- Ba2NbN3 (space group C2/c, #15): HSE12s calculated energy gap 2.98 eV
- Co6Al5Ge(010) surface (space group Cmmm, #65), film 6.0 angstroms in thickness: r2SCAN mean density of states in a window of roughly ±0.2 eV centred on EF 0.444 states/eV per atom, degree of spin polarisation around EF 1.15 %, highest spin magnetic moment among all atomic sites 1.092 μ_B
- MnCo2Si (space group P4/mmm), Sb substituting for Si, 1 in 8: r2SCAN unit-cell edge length a 3.929 Å, lattice parameter c 2.919 Å, average distance from the dopant site to its 14 nearest neighbors 2.673 Å, change in average atomic volume 2.846 %
- YGe (space group Pnma, #62), substitutional Sb on the Ge site (Sb_Ge), sublattice concentration 1/16: r2SCAN mean density of states in a window of roughly ±0.4 eV centred on EF 0.438 states/eV per atom